- La2Si2O7 in non-crystalline form, one H2 molecule, lowest-energy site in one cell, centered 2.95 Å from the nearest atom of the pristine glass, shortest contact H–O 2.68 Å: PBE0-D3(BJ) on r²SCAN+rVV10 geometries (remark: not checked against measurements; a learned potential made the glass) incorporation energy E_inc (free-gas reference, negative means bound) -0.26 eV
- tantalum nitride in P-6m2, hexagonal, bismuth-on-tantalum substitution: DFT-r2SCAN (remark: not checked against measurements) defect formation energy of dissolved Bi, chemical potentials fixed by bulk Bi and bulk Ta 7.45 eV
- Os-Al compound OsAl in Pm-3m, cubic, scandium-on-aluminum substitution: DFT-r2SCAN (remark: not checked against measurements) defect formation energy of dissolved Sc, chemical potentials fixed by bulk Sc and bulk Al 0.21 eV
- Y2Si2O7 in non-crystalline form, one H2 molecule, lowest-energy site in one cell, centered 2.44 Å from the nearest atom of the pristine glass, shortest contact H–O 2.24 Å: r²SCAN on r²SCAN+rVV10 geometries (remark: not checked against measurements; a learned potential made the glass) incorporation energy E_inc (free-gas reference, negative means bound) -0.01 eV